Calculated properties

With r²SCAN, we obtain for a (001) film of Pt2Cu (about 11 Å thick) a work function of 5.74 eV.

With GGA-PBEsol, we obtain for Ti3Nb2Al2C3 [R3m, No. 160] a density of states within about 0.4 eV of the Fermi level of 0.346 states/eV per atom.

Calculations on PtNb2S6 [C2/m, No. 12] with OFR2 yield a density of states within about 0.2 eV of the Fermi level of 0.145 states/eV per atom.

With HSE, we obtain for O replacing F in NaSrGaF6 [P312, No. 149] (5.56% O) a lattice constant a of 5.512 Å, a lattice constant c of 5.093 Å, a mean distance from the doped site to its nearest neighbour of 1.924 Å and a change in volume per atom of 0.838 %.

Calculations on a (11-20) film of InAu2SbBi2 (about 9 Å thick (on the ordered crystal's own axes)) with GGA-PBEsol yield a lattice constant a of 8.174 Å, a lattice constant b of 8.646 Å, a mean distance to the nearest neighbour of 2.815 Å and a height between the outermost atoms of 7.303 Å.

With HSE, we obtain for ordered Mg0.2Cd0.8Se0.4Te0.6 (11-20) [R3m, No. 160] (8.9 Å film) an ionization potential of 6.05 eV.

Calculations on LiAgCdGeSe3Te [P1] with HSE yield a calculated band gap of 1.44 eV.

With mBEEF, we obtain for CrSbS3 (001) [Pnma, No. 62] (6.3 Å film) an electron affinity of 4.08 eV.

Calculations on Fe3Pd13 [Amm2] with GGA-PBEsol yield a density of states within about 0.4 eV of the Fermi level of 0.978 states/eV per atom, a spin polarisation near the Fermi level of -31.76 % and a largest spin moment on one atom of 3.314 μB.

Calculations on a (110) film of Ca3Mg2Al (about 11 Å thick) with r²SCAN yield a work function of 3.08 eV.

With DFT-LDA, we obtain for ordered TiW0.5Mo0.5Te4 [P-6m2, No. 187] a density of states within about 0.4 eV of the Fermi level of 0.447 states/eV per atom.

With HISS, we obtain for CuNiAl3 [Cmcm, No. 63] (remark: doubtful: it relaxed to a cell whose proportions differ from the given one's by over 8%) a density of states within about 0.4 eV of the Fermi level of 0.245 states/eV per atom and an energy of mixing from Ni2Al3 and Cu2Al3 in the I4/mmm structure of 29.36 meV/atom.

With HSE, we obtain for Lu replacing Y in MgYAu4Zn2 [R-3m, No. 166] (1 in 4) a substitution energy of 0.18 eV.

Calculations on Eu2CN2Cl2 (010) [C2/m, No. 12] (10.3 Å film) with GGA-PBEsol yield a net moment of 2.00 μB per atom.

With r²SCAN+rVV10, we obtain for a sheet of CoSb2O3Br2 [P-1, No. 2] (1 layer) (remark: not the ground state) a calculated band gap of 1.81 eV.

Calculations on Te substituting for Cl in a sheet of RuTlOCl4 (1 in 16) with PET-OMAD-S (machine-learned potential) yield a substitution energy of 1.16 eV.

Calculations on neutral Ge on the Sn site (next to 1 Si and 3 Sn) in Sn3Ge7Si2 [P3m1, No. 156] (36-atom cell) with HSE (remark: doubtful) yield a density of states within about 0.4 eV of the Fermi level of 0.064 states/eV per atom.

Calculations on Sn substituting for Al in Rh6Al2B [Fm-3m] (1 in 8) with r²SCAN yield a lattice constant a of 7.832 Å, a mean distance from the doped site to its 12 nearest neighbours of 2.811 Å and a change in volume per atom of 1.027 %.

Calculations on a neutral W vacancy (8-fold site) in W2B3 [Imm2, No. 44] (25-atom cell) with HSE yield a density of states within about 0.4 eV of the Fermi level of 0.190 states/eV per atom.

With DFT-LDA, we obtain for a sheet of Zr2Sn2S7Se [Pm] (1 layer) a calculated smallest direct gap of 0.403 eV.

Calculations on the (100) surface of Au5Cu [Cmmm] (9.8 Å film) with SOGGA (remark: doubtful) yield a density of states within about 0.2 eV of the Fermi level of 0.359 states/eV per atom.

Calculations on InSnSb [P3m1, No. 156] with SevenNet-l3i5 (machine-learned potential) yield a lowest optical phonon at the zone centre (negative if imaginary) of 61.35 cm⁻¹.

Calculations on CrAl (010) [Pnma, No. 62] (4.1 Å film) with DFT-LDA (remark: doubtful: it includes the strain energy of another functional's geometry) yield a surface energy of 2.14 J/m².

With r²SCAN, we obtain for Hf8Ni3Ge [P422, No. 89] an energy of mixing from Hf2Ge and Hf2Ni in the I4/mcm structure of 35.58 meV/atom.

Calculations on neutral Ge on the Si site in Mg2GeSi2O8 [C2/m, No. 12] (26-atom cell) with HSE yield a mean outward shift of the defect site's first shell of neighbours of 0.102 Å and a largest shift of a host atom of 0.128 Å.

Calculations on Si replacing Al (next to 3 Al, 12 Fe and 1 Nb) in NbFe8Al3 [P3m1, No. 156] (1 in 9) with PBEsol+DMFT yield a largest lasting moment of a d shell in the paramagnet of 1.193 μB and a largest instantaneous moment of a d shell of 2.083 μB.

With HSE12, we obtain for YGa3Al2 (10-10) [P-3m1, No. 164] (3.9 Å film) (remark: doubtful: it includes the strain energy of another functional's geometry) a surface energy of 1.13 J/m².

Calculations on Eu2CoRu3Si4 [C222] with r²SCAN yield a density of states within about 0.4 eV of the Fermi level of 1.229 states/eV per atom, a spin polarisation near the Fermi level of 64.26 %, a shear modulus (Hill average) of 77.86 GPa, a Young's modulus (Hill average) of 189.8 GPa, a highest zone-centre vibration of the computed cell of 413.7 cm⁻¹ and a largest spin moment on one atom of 6.745 μB.

Calculations on a sheet of Pt3TeSe5 with r²SCAN yield a lattice constant a of 6.493 Å and a height between the outermost atoms of 2.784 Å.

With HSE, we obtain for Sn replacing Sb (site 2 of 4) in CdGa4Sb4Se [Cm, No. 8] (1 in 12) a substitution energy of 1.11 eV.

Calculations on Sc replacing Zr in CaZrMn4Si4 [P4/mmm, No. 123] (1 in 4) with r²SCAN yield a substitution energy of 0.21 eV.

With PET-OMat-S (machine-learned potential), we obtain for ordered In0.125Ga0.875 [I4/mmm, No. 139] (remark: doubtful: it relaxed to a cell whose proportions differ from the given one's by over 8%) a bulk modulus of 46 GPa.